First-principles data

Within HSE06+D3(BJ), a freestanding sheet of Ta₂W₃S₈Se₂ (space group No. 8) (thickness 1 layer) is found to have an electron affinity of 5.5 eV.
Within DFT (PBEsol), NaAlSe₂(110) surface (space group No. 122) (4.7 Å thick film) is found to have an electron affinity of 2.8 eV.
Within DFT (r2SCAN), Mg₂CdHgTe₄(112̄0) surface (space group No. 156) (6.9 Å thick film) is found to have an electron affinity of 3.5 eV.
Within DFT (PBEsol), the (010) surface plane of ScTaO₄ (scandium orthotantalate) (space group No. 31) (12.6 Å thick film) is found to have an electron affinity of 3.1 eV.
Within DFT (r2SCAN), a thin film exposing the (100) face of CdHgS₂ (≈10-Å-thick layer, film plane {110} in the underlying cubic frame, outermost S exchanged for Te) is found to have an electron affinity of 4.2 eV.
K₂HgTe₂(010) surface (space group No. 12) (10.6 Å thick film) was studied in hybrid DFT (HSE06), where its electron affinity equals 2.7 eV.
AgZn₂GaO₄(100) surface (space group No. 121) (9.6 Å thick film) was studied in DFT (r2SCAN), where its electron affinity equals 6.0 eV.
CuSbTe(110) surface (space group No. 62) (8.2 Å thick film) was studied in SCAN+rVV10, where its electron affinity equals 4.3 eV.